K2TaNbO6 [Fm-3m], neutral K vacancy, 40-atom cell, from the pure elements by RPBE (remark: doubtful: it includes the strain energy of another functional's geometry) → E_form 3.44 eV
ordered Mg0.5Zn0.5O [R-3m, #166], V_O^{0} defect, 52-atom supercell, referenced to the pure elements by r²SCAN → E_form 5.67 eV